First-principles data

RPBE on rescaled r2SCAN geometries run on Cu in Fm-3m, free-standing 1.14 nm thick (110) film, 9 atomic layers, with 5.5 O atoms/nm² adsorbed in an ordered layer on the top face finished: electronic density of states D(E_F) per atom of the conducting material = 0.343 states/(eV atom)